First-principles data

Compound; Space group; Case; Theory; Remark; Result
Hg4Fe2In3Cr3O16; No. 166; temperature: 300, mass of: Hg, mass: 65.0; Boltzmann equation in r2SCAN+U, with Hg's mass set to 65; without scattering by spins; "Tr(κ_ph)/3 at T = 300 K from the phonon Boltzmann equation at the r2SCAN+U level, with one atomic species assigned a different mass 4.24 W m⁻¹ K⁻¹; average isotopically pure lattice thermal conductivity at 300 K (BTE, r2SCAN+U, atomic mass of one element modified) 4.25 W m⁻¹ K⁻¹"
BiMn2O5; Pbam; temperature: 300, mass of: Bi, mass: 137.3; Boltzmann equation in r2SCAN+U, with Bi's mass set to 137.3; without scattering by spins; "Tr(κ_ph)/3 at T = 300 K from the phonon Boltzmann equation at the r2SCAN+U level, with one atomic species assigned a different mass 5.80 W m⁻¹ K⁻¹; phonon thermal conductivity κ_ph in the best heat-conducting direction at 300 K with the mass of one atomic species altered (Boltzmann transport, r2SCAN with a Hubbard U correction) 6.83 W m⁻¹ K⁻¹; lattice thermal conductivity along the least conductive direction at 300 K (BTE, r2SCAN+U, atomic mass of one element modified) 4.88 W m⁻¹ K⁻¹; max/min anisotropy of κ_lat at 300 K from the r2SCAN+U phonon BTE with mass substitution on one element 1.40; average isotopically pure lattice thermal conductivity at 300 K (BTE, r2SCAN+U, atomic mass of one element modified) 5.83 W m⁻¹ K⁻¹; a-axis lattice thermal conductivity at 300 K (BTE, r2SCAN+U, atomic mass of one element modified) 4.88 W m⁻¹ K⁻¹"
HgNiO2; R-3m; temperature: 300, mass of: Hg, mass: 23.0; Boltzmann equation in r2SCAN+U, with Hg's mass set to 23; without scattering by spins; "Tr(κ_ph)/3 at T = 300 K from the phonon Boltzmann equation at the r2SCAN+U level, with one atomic species assigned a different mass 24.01 W m⁻¹ K⁻¹; phonon thermal conductivity κ_ph in the best heat-conducting direction at 300 K with the mass of one atomic species altered (Boltzmann transport, r2SCAN with a Hubbard U correction) 28.33 W m⁻¹ K⁻¹; lattice thermal conductivity along the least conductive direction at 300 K (BTE, r2SCAN+U, atomic mass of one element modified) 21.86 W m⁻¹ K⁻¹; max/min anisotropy of κ_lat at 300 K from the r2SCAN+U phonon BTE with mass substitution on one element 1.30; average isotopically pure lattice thermal conductivity at 300 K (BTE, r2SCAN+U, atomic mass of one element modified) 24.45 W m⁻¹ K⁻¹; a-axis lattice thermal conductivity at 300 K (BTE, r2SCAN+U, atomic mass of one element modified) 21.86 W m⁻¹ K⁻¹"
GaMoO3; P63/mmc; temperature: 300, grain: 20, mass of: Ga, mass: 27.0; Boltzmann equation in r2SCAN+U, with Ga's mass set to 27; without scattering by spins; "Tr(κ_ph)/3 at T = 300 K from the phonon Boltzmann equation at the r2SCAN+U level, with one atomic species assigned a different mass 51.08 W m⁻¹ K⁻¹; phonon thermal conductivity κ_ph in the best heat-conducting direction at 300 K with the mass of one atomic species altered (Boltzmann transport, r2SCAN with a Hubbard U correction) 56.81 W m⁻¹ K⁻¹; lattice thermal conductivity along the least conductive direction at 300 K (BTE, r2SCAN+U, atomic mass of one element modified) 39.62 W m⁻¹ K⁻¹; max/min anisotropy of κ_lat at 300 K from the r2SCAN+U phonon BTE with mass substitution on one element 1.43; average isotopically pure lattice thermal conductivity at 300 K (BTE, r2SCAN+U, atomic mass of one element modified) 54.03 W m⁻¹ K⁻¹; a-axis lattice thermal conductivity at 300 K (BTE, r2SCAN+U, atomic mass of one element modified) 56.81 W m⁻¹ K⁻¹"
Ca5Mg4V6O24; No. 98; temperature: 300, mass of: Mg, mass: 65.4; Boltzmann equation in r2SCAN+U, with Mg's mass set to 65.4; -; "Tr(κ_ph)/3 at T = 300 K from the phonon Boltzmann equation at the r2SCAN+U level, with one atomic species assigned a different mass 2.87 W m⁻¹ K⁻¹; phonon thermal conductivity κ_ph in the best heat-conducting direction at 300 K with the mass of one atomic species altered (Boltzmann transport, r2SCAN with a Hubbard U correction) 3.03 W m⁻¹ K⁻¹; lattice thermal conductivity along the least conductive direction at 300 K (BTE, r2SCAN+U, atomic mass of one element modified) 2.55 W m⁻¹ K⁻¹; max/min anisotropy of κ_lat at 300 K from the r2SCAN+U phonon BTE with mass substitution on one element 1.19; average isotopically pure lattice thermal conductivity at 300 K (BTE, r2SCAN+U, atomic mass of one element modified) 2.88 W m⁻¹ K⁻¹; mean fractional linewidth ⟨Γ/ω⟩ at T = 300 K from the phonon BTE (r2SCAN+U, one element assigned a different mass) 2.01 %"
Mg3VO4; No. 221; temperature: 300, mass of: V, mass: 24.3; Boltzmann equation in r2SCAN+U, with V's mass set to 24.3; without scattering by spins; "Tr(κ_ph)/3 at T = 300 K from the phonon Boltzmann equation at the r2SCAN+U level, with one atomic species assigned a different mass 45.44 W m⁻¹ K⁻¹; phonon thermal conductivity κ_ph in the best heat-conducting direction at 300 K with the mass of one atomic species altered (Boltzmann transport, r2SCAN with a Hubbard U correction) 45.44 W m⁻¹ K⁻¹; lattice thermal conductivity along the least conductive direction at 300 K (BTE, r2SCAN+U, atomic mass of one element modified) 45.44 W m⁻¹ K⁻¹; max/min anisotropy of κ_lat at 300 K from the r2SCAN+U phonon BTE with mass substitution on one element 1.00; average isotopically pure lattice thermal conductivity at 300 K (BTE, r2SCAN+U, atomic mass of one element modified) 49.24 W m⁻¹ K⁻¹; a-axis lattice thermal conductivity at 300 K (BTE, r2SCAN+U, atomic mass of one element modified) 45.44 W m⁻¹ K⁻¹"
InMo(BO3)2; No. 148; temperature: 300, mass of: In, mass: 96.0; Boltzmann equation in r2SCAN+U, with In's mass set to 96; without scattering by spins; "Tr(κ_ph)/3 at T = 300 K from the phonon Boltzmann equation at the r2SCAN+U level, with one atomic species assigned a different mass 22.73 W m⁻¹ K⁻¹; phonon thermal conductivity κ_ph in the best heat-conducting direction at 300 K with the mass of one atomic species altered (Boltzmann transport, r2SCAN with a Hubbard U correction) 23.80 W m⁻¹ K⁻¹; lattice thermal conductivity along the least conductive direction at 300 K (BTE, r2SCAN+U, atomic mass of one element modified) 20.60 W m⁻¹ K⁻¹; max/min anisotropy of κ_lat at 300 K from the r2SCAN+U phonon BTE with mass substitution on one element 1.16; average isotopically pure lattice thermal conductivity at 300 K (BTE, r2SCAN+U, atomic mass of one element modified) 23.42 W m⁻¹ K⁻¹; a-axis lattice thermal conductivity at 300 K (BTE, r2SCAN+U, atomic mass of one element modified) 23.80 W m⁻¹ K⁻¹"
BaCr2VO6; No. 36; temperature: 300, mass of: Ba, mass: 226.0; Boltzmann equation in r2SCAN+U, with Ba's mass set to 226; without scattering by spins; "Tr(κ_ph)/3 at T = 300 K from the phonon Boltzmann equation at the r2SCAN+U level, with one atomic species assigned a different mass 8.50 W m⁻¹ K⁻¹; phonon thermal conductivity κ_ph in the best heat-conducting direction at 300 K with the mass of one atomic species altered (Boltzmann transport, r2SCAN with a Hubbard U correction) 12.20 W m⁻¹ K⁻¹; lattice thermal conductivity along the least conductive direction at 300 K (BTE, r2SCAN+U, atomic mass of one element modified) 2.93 W m⁻¹ K⁻¹; max/min anisotropy of κ_lat at 300 K from the r2SCAN+U phonon BTE with mass substitution on one element 4.17; average isotopically pure lattice thermal conductivity at 300 K (BTE, r2SCAN+U, atomic mass of one element modified) 8.56 W m⁻¹ K⁻¹; a-axis lattice thermal conductivity at 300 K (BTE, r2SCAN+U, atomic mass of one element modified) 12.20 W m⁻¹ K⁻¹"
MgVO2; P4/mmm; temperature: 300, mass of: Mg, mass: 50.9; Boltzmann equation in r2SCAN+U, with Mg's mass set to 50.9; without scattering by spins; "Tr(κ_ph)/3 at T = 300 K from the phonon Boltzmann equation at the r2SCAN+U level, with one atomic species assigned a different mass 27.40 W m⁻¹ K⁻¹; phonon thermal conductivity κ_ph in the best heat-conducting direction at 300 K with the mass of one atomic species altered (Boltzmann transport, r2SCAN with a Hubbard U correction) 28.03 W m⁻¹ K⁻¹; lattice thermal conductivity along the least conductive direction at 300 K (BTE, r2SCAN+U, atomic mass of one element modified) 26.15 W m⁻¹ K⁻¹; max/min anisotropy of κ_lat at 300 K from the r2SCAN+U phonon BTE with mass substitution on one element 1.07; average isotopically pure lattice thermal conductivity at 300 K (BTE, r2SCAN+U, atomic mass of one element modified) 28.34 W m⁻¹ K⁻¹; a-axis lattice thermal conductivity at 300 K (BTE, r2SCAN+U, atomic mass of one element modified) 28.03 W m⁻¹ K⁻¹"
2H-CuScO2; -; temperature: 300, mass of: Sc, mass: 88.9; Boltzmann equation in r2SCAN+U, with Sc's mass set to 88.9; -; "Tr(κ_ph)/3 at T = 300 K from the phonon Boltzmann equation at the r2SCAN+U level, with one atomic species assigned a different mass 24.73 W m⁻¹ K⁻¹; phonon thermal conductivity κ_ph in the best heat-conducting direction at 300 K with the mass of one atomic species altered (Boltzmann transport, r2SCAN with a Hubbard U correction) 33.98 W m⁻¹ K⁻¹; lattice thermal conductivity along the least conductive direction at 300 K (BTE, r2SCAN+U, atomic mass of one element modified) 20.10 W m⁻¹ K⁻¹; max/min anisotropy of κ_lat at 300 K from the r2SCAN+U phonon BTE with mass substitution on one element 1.69; average isotopically pure lattice thermal conductivity at 300 K (BTE, r2SCAN+U, atomic mass of one element modified) 25.22 W m⁻¹ K⁻¹; mean fractional linewidth ⟨Γ/ω⟩ at T = 300 K from the phonon BTE (r2SCAN+U, one element assigned a different mass) 1.80 %"